Computed values

optB88-vdW gives Cd3Y (Fm-3m, No. 225) a lowest zone-center optical phonon frequency (negative if imaginary) of 95.98 cm-1.

r2SCAN+D3(BJ)-ATM gives NbScO4 (P-4m2, No. 115) a lowest zone-center optical phonon frequency (negative if imaginary) of -149.8 cm-1.

PBE+D3(BJ) gives B1 LiCl (under biaxial strain of -2% in the (001) plane) a lowest zone-center optical phonon frequency (negative if imaginary) of 182.3 cm-1.

PBEsol predicts that MgGeN2 (R-3m, No. 166) has a lowest zone-center optical phonon frequency (negative if imaginary) of 213.1 cm-1, a mean high-frequency relative permittivity of 6.226, an isotropically averaged refractive index n(λ → ∞) of 2.495 and a ne − no of -0.205.

PBE predicts that MgSnSi2O7 (C2) has a lowest zone-center optical phonon frequency (negative if imaginary) of 106.6 cm-1 and a mean high-frequency relative permittivity of 3.212.

rVV10 predicts that PdSeS (Pca21) (+1.5% biaxial strain in the (001) plane, other dimensions held) has a lowest zone-center optical phonon frequency (negative if imaginary) of 24.49 cm-1.

PBEsol gives NaGaSe2 (I4/mcm) a lowest zone-center optical phonon frequency (negative if imaginary) of 74.78 cm-1.

SevenNet-l3i5 (machine-learned potential) predicts that ordered Ba0.5Ca0.5H2 (Pmn21, No. 31) has a lowest zone-center optical phonon frequency (negative if imaginary) of 49.14 cm-1.

r2SCAN gives ThSb2 (P4/nmm, No. 129) (under biaxial strain of +1.5% in the (110) plane) a lowest zone-center optical phonon frequency (negative if imaginary) of 46.68 cm-1.

SevenNet-l3i5 (machine-learned potential) predicts that Sn4AgAu2Cu (P2/m, No. 10) has a lowest zone-center optical phonon frequency (negative if imaginary) of 30.54 cm-1.

PBEsol gives ordered Cd0.5Zn0.5Te (P3m1, No. 156) a lowest zone-center optical phonon frequency (negative if imaginary) of 31.35 cm-1.

MACE-MPA-0 (machine-learned potential) gives CoNiAl2 (P3m1) a lowest zone-center optical phonon frequency (negative if imaginary) of 38.83 cm-1.

PBEsol gives 2H-LiNbS2 (P63/mmc) a lowest zone-center optical phonon frequency (negative if imaginary) of 61.71 cm-1.

PET-MAD-S 1.6 (machine-learned potential) gives NbRu11 (R32) a lowest zone-center optical phonon frequency (negative if imaginary) of 109.5 cm-1.

PBEsol+D3(BJ) predicts that Ca3CSe (Pm-3m) (on the lattice of Ca3CTe) has a lowest zone-center optical phonon frequency (negative if imaginary) of -41.72 cm-1.

Tersoff (force field) gives ordered Si0.5Ge0.5 (R-3m, No. 166) (under biaxial strain of -1% in the (0001) plane) a lowest zone-center optical phonon frequency (negative if imaginary) of 145.2 cm-1.

non-SCC DFTB (tight binding) predicts that SiO2 (P6322, No. 182) (under an applied pressure of 6 GPa) has a lowest zone-center optical phonon frequency (negative if imaginary) of -53.12 cm-1.

MACE-MPA-0 (machine-learned potential) gives AlAg3 (Fm-3m, No. 225) a lowest zone-center optical phonon frequency (negative if imaginary) of 108.3 cm-1.

PET-OMat-S (machine-learned potential) predicts that TaLaSe4 (Cmc21, No. 36) has a lowest zone-center optical phonon frequency (negative if imaginary) of -75.82 cm-1.

PET-OMAD-S (machine-learned potential) predicts that GeGa2Te4 (I-4m2, No. 119) has a lowest zone-center optical phonon frequency (negative if imaginary) of -66.85 cm-1.

MACE-MPA-0 (machine-learned potential) predicts that Ni3Pt2Fe3 (P4mm, No. 99) has a lowest zone-center optical phonon frequency (negative if imaginary) of 89.94 cm-1.

PET-MAD-S 1.6 (machine-learned potential) gives BaTiF6 (P2/m) a lowest zone-center optical phonon frequency (negative if imaginary) of -440.1 cm-1.

r2SCAN gives CdSnS2 (P4/mmm, No. 123) a lowest zone-center optical phonon frequency (negative if imaginary) of 40.74 cm-1.

PBEsol gives GaSb (P4/mmm) (on the lattice of AlSb) a lowest zone-center optical phonon frequency (negative if imaginary) of 86.76 cm-1.